First-principles data

Task: estimate the r2SCAN+rVV10 result for one H2 molecule in amorphous Y2O3 (at one cell's lowest site, centred 2.28 Å from the nearest atom of the undisturbed glass, closest contact H to O 2.05 Å, at rest) (remark: a learned potential made the glass; for the intact gas, which may also react with the glass).
Answer: highest harmonic vibrational wavenumber of the guest in the rigid glass 4030 1/cm, 2nd highest harmonic frequency of the guest (host atoms fixed) 950 1/cm, rigid-host harmonic frequency ω of guest mode 3 (in descending order of frequency) 700 1/cm, rigid-host harmonic frequency ω of guest mode 4 (in descending order of frequency) 620 1/cm, rigid-host harmonic frequency ω of guest mode 5 (in descending order of frequency) 390 1/cm and rigid-host harmonic frequency ω of guest mode 6 (in descending order of frequency) 340 1/cm

Q: What does r2SCAN+rVV10 give for one H2O molecule in vitreous Nb2O5 (at one cell's lowest site, centred 2.34 Å from the nearest atom of the undisturbed glass, closest contact H to O 1.72 Å, at rest) (remark: a learned potential made the glass; for the intact gas, which may also react with the glass)?
A: The highest harmonic vibrational wavenumber of the guest in the rigid glass is 3620 1/cm, the 2nd highest harmonic frequency of the guest (host atoms fixed) is 3240 1/cm, the rigid-host harmonic frequency ω of guest mode 3 (in descending order of frequency) is 1590 1/cm, the rigid-host harmonic frequency ω of guest mode 4 (in descending order of frequency) is 730 1/cm, the rigid-host harmonic frequency ω of guest mode 5 (in descending order of frequency) is 680 1/cm and the rigid-host harmonic frequency ω of guest mode 6 (in descending order of frequency) is 480 1/cm.